First-principles data

HSE06 predicts that N migration by the interstitial mechanism in Al2O3 (θ-phase, charge -1) (remark: this method missed its lab check) has a barrier height for migration in the [0 1 0] direction of 1.14 eV.

RPA+ on r2SCAN's orbitals gives Fe<sub>i</sub> diffusion in 4H-silicon carbide (charge state +2) (remark: At the highest saddle the closed shell isn't the lowest electronic state; If the spin changes on the way, to 4 unpaired electrons, the barrier in r2SCAN could be as low as 2.48 eV; If the spin changes on the way, to 4 unpaired electrons, the barrier in HSE06 could be as low as 2.27 eV; If the spin changes on the way, to 2 unpaired electrons, the barrier in r2SCAN in the smaller cell could be as low as 2.63 eV; this method missed its lab check) a (0 0 1) in-plane migration barrier of 3.18 eV.